Computed values

Crystal; Symmetry; Case; Theory; Remark; Result
BiTeCl (bismuth telluride chloride); P63mc; +0.75% [0001] uniaxial strain; rVV10; -; lowest zone-centre optic mode frequency (negative when imaginary) 20.09 cm-1
InAlSb2; P-4m2; -1.5% biaxial strain in the (001) plane; DFT (PBE); -; lowest zone-centre optic mode frequency (negative when imaginary) 39.02 cm-1
GaInNSb; P3m1; -; DFT (PBEsol); -; "a-axis lattice constant 3.871 Å; lattice parameter c 6.604 Å; crystal density 6.208 g/cm³; avg. NN distance r_NN 2.183 Å; shortest bond length from N to its first coordination sphere 1.932 Å; largest N–ligand distance in the first coordination shell 1.932 Å"
GaNi2Mg; Fm-3m; -; PET-OMat-S (machine-learned potential); -; "shear modulus (VRH average) 35.59 GPa; Hill Young's modulus E_H 97.39 GPa; elastic modulus C11 134.5 GPa; elastic modulus C12 117.3 GPa; elastic modulus C44 82.00 GPa; Poisson's ratio (Voigt–Reuss–Hill average) 0.368"
Al5GaN6; P3m1; -; SevenNet-0 (machine-learned potential); -; average volume per atom 10.8 A^3/atom
delafossite TaAgN2; R-3m; -; LDA+U; -; hole effective mass (harmonic mean over directions) 0.317 m₀
Al3Pt2; P-3m1; (0001) plane strained biaxially by -2.4%; DFT (PBE); -; lowest zone-centre optic mode frequency (negative when imaginary) 112.9 cm-1
ScGeSbTe4; -; 2D sheet; DFT (PBEsol); -; "a-axis lattice constant 4.143 Å; avg. NN distance r_NN 2.902 Å; height difference Δz between the highest and lowest atoms 10.50 Å"
MgSiS3; -; sheet; PET-OMat-S (machine-learned potential); doubtful: it includes the strain energy of another functional's geometry; E_f -0.56 eV per atom
BaZrO2; R3m; -2% uniaxial strain along [0001]; DFT (PBEsol); -; calculated band gap 0.00 eV
Mo4Se7S; Cm; -; PBE+D3(BJ); -; average volume per atom 19.4 A^3/atom
Pd2Si; Fm-3m; +0.5% biaxial strain in the (001) plane; DFT (LDA); -; "density of states N(E) averaged over approximately E_F ± 0.2 eV 0.532 states/eV per atom; average band velocity magnitude at E_F 5.932 10⁵ m/s"